Computed values

Formula	Symmetry	Functional	ΔEf [eV per atom]
NaYMnO4	Pbcm	PBE+U	-2.61